{"formula": "Cu3VSe4", "sg": "P-43m", "case": "started as P-43m", "xc": "PBEsol", "total-energy difference E − E_Imm2 [meV atom⁻¹]": -137.4}